Simulation summary

We ran hybrid DFT (HSE06) on S substituting for Se in Hf4AlC2Se (space group P-6m2) (1 in 4) and found that its substitution energy is -0.65 eV.
We ran vdW-DF2 on a Se-for-As substitution (site 2 of 2) in In₇As₂Sb₅ (space group P1) (1/4 substitution) (remark: doubtful) and found that its substitution energy is -0.57 eV.